Simulation summary

compound	symmetry	experiment	functional	bulk modulus [GPa]
trigonal In4Sb3Te	P3m1, trigonal	-	r²SCAN+rVV10	41
orthorhombic Sc2B3C	Fmmm, orthorhombic	-	r2SCAN	214
tetragonal Zr3Co4Si4	I4/mmm, tetragonal	-	r2SCAN	186
tetragonal BeAl2SnP4	I-4, tetragonal	-	r²SCAN+rVV10	86
tetragonal BaLa2NiO5	P-421m, tetragonal	-	r²SCAN+U+rVV10	100
Zr6Co5Bi6	P-4m2	-	r2SCAN	120
trigonal CsCa2NH2	P-3m1, trigonal	-	r²SCAN+rVV10	40
Al4TaN5	P3m1	-	r2SCAN	231
triclinic Ag(BF4)F2	P-1, triclinic	-	r²SCAN+rVV10	25
NaMgGeSe3	C2/m	-	r²SCAN+rVV10	36
monoclinic CuNbMo2Se6	P2/m, monoclinic	-	r²SCAN+rVV10	72
KCu3Ni3Sc(P2O7)4	P2	-	r²SCAN+U	124
Au2TeBr6	R-3	-	r²SCAN+rVV10	22
monoclinic Ag3PbZn4In(AsO4)6	C2, monoclinic	-	r2SCAN	108
orthorhombic Ag2GeO3	P212121, orthorhombic	-	r2SCAN	89
tetragonal Y2CrO6	P42/nnm, tetragonal	-	r2SCAN	134
triclinic Cu11Mg2BeInSn5Te20	P1, triclinic	-	r²SCAN+rVV10	53
triclinic Zn2FeRu(P2O7)2	P-1, triclinic	-	r²SCAN+D4	139
hexagonal Th3Pt5	P-62m, hexagonal	-	r2SCAN	151
Ta4Ag3Al4C2	Pm	-	r2SCAN	151
tetragonal ZnCl2	P42/nmc, tetragonal	ZnCl2 (low-pressure phase): bulk modulus = 15.1 GPa	r²SCAN+rVV10	21
Co16Si7BP8	P1	-	r2SCAN	214
rhombohedral K3Rh9In3Sn8	R-3m, rhombohedral	-	r²SCAN+rVV10	40
tetragonal KInGe4Se10	I-4, tetragonal	-	r²SCAN+rVV10	13